Q: What does HSE06-D3(BJ)//r2SCAN+rVV10 with a ωB97M-V cluster correction give for the reaction O-H* + AlMe2(OiPr) → O-AlMe(OiPr)* + CH4 (first ligand exchange) on Si(100)-2×1 surface with one OH and one H per dimer and all OH groups aligned on one side of the row (1.18 nm² cell) (remark: not checked against measurements)?
A: The E_ads before reaction (negative = bound) is -1.74 eV, the ΔE_rxn (separated reactants → separated products) is -2.17 eV, the relative energy of the adsorbed product state before desorption (separated reactants = 0) is -2.39 eV and the E_des of the gas-phase product is 0.21 eV.

Q: What does r2SCAN on HSE06 geometries give for C on N's site next to Mg on B's site in BN (F-43m) (charge -1, spin 1/2, about C3v symmetry, nucleus: B with 4 N at 1.56 to 1.57 Å, 2.71 Å from the atom with the most spin, mean of 3 alike) (remark: in a test radical the isotropic part was over 25% off the all-electron value)?
A: The isotropic ¹¹B hyperfine coupling constant is -0.45 MHz and the b(¹¹B) (A∥ = a + 2b) is 1.11 MHz.

Q: What does PBEsol on HSE06 geometries give for a S–Ti defect pair (S_O–Ti_Hf) in baddeleyite-type hafnia (charge -2, spin 1, on the O site with 3 Hf at a mean 2.08 Å, about C1 symmetry, nucleus: Ti with 6 O at 2.16 to 2.31 Å and 1 S at 2.33 Å, part of the defect and with the most spin) (remark: not checked against measurements)?
A: The quadrupole coupling constant eQV_zz/h for titanium-47 is -35.6 MHz.

Q: What does r2SCAN+rVV10 on rescaled r2SCAN geometries give for O trapped at a vacancy of Al in PtAl2 (Fm-3m) (remark: not checked against measurements; the lowest interstitial has a host atom off its site, which may take a high barrier to reach; in the undisturbed crystal it would dissolve less, bind to vacancies more strongly and perhaps move faster)?
A: The base-10 logarithm of the number of vacancies per host atom needed to bind half of the oxygen atoms at 100 °C is -4.4, the base-10 logarithm of the number of vacancies per host atom needed to bind half of the oxygen atoms at 400 °C is -2.3 and the base-10 logarithm of the number of vacancies per host atom needed to bind half of the oxygen atoms at 800 °C is -1.3.

Task: estimate the HSE06 on r2SCAN+rVV10 geometries result for layered hexagonal (held flat) AlN with Ca on 16.7% of the cation sites and Ti on 16.7% of the cation sites (clamped to the wurtzite phase's (0001) plane at 0% biaxial strain, one quasi-random Al32Ca8Ti8N48 cell) (remark: not checked against measurements).
Answer: VBM relative to the wurtzite film's VBM (anion-aligned) 0.50 eV and lowest unoccupied level with respect to that of the wurtzite film, using the anions for alignment -0.44 eV

Q: What does DD-r2SCAN give for Zr on Mg's site in MgO (Fm-3m) (net spin 0 μB at charge +2 and 1 μB at charge +1) (remark: the carrier changes its orbital on the way; such barriers missed their lab check, and real ones can be far lower)?
A: The Marcus electron-capture barrier, q = +2 is 0.32 eV.

Task: estimate the r2SCAN on r2SCAN+rVV10 geometries result for a free-standing (0001) film of 7 cation layers cut from α (corundum, R-3c) Al2O3 (indexed on a 4.8 × 4.8 × 13.0 Å cell, 2×2 cell, bare, doped with 2 N for O and 1 O vacancy per 78 Å² cell, dopants in the outermost cation layer) (remark: not checked against measurements).
Answer: solution energy with NH3 consumed and H2O released 4.216 eV per N and doping-induced shift of the dopant-side vacuum level relative to the far-side vacuum level 0.60 eV

Q: What does transition-state theory on r2SCAN+rVV10 give for an adsorbed Cu monomer on compressively strained Au(111) (1.5%, biaxial) (remark: not checked against measurements)?
A: The hop frequency per pathway in the easiest direction at 25 °C is 3.5e+10 s⁻¹ and the hop frequency per pathway in the easiest direction at 100 °C is 8.2e+10 s⁻¹.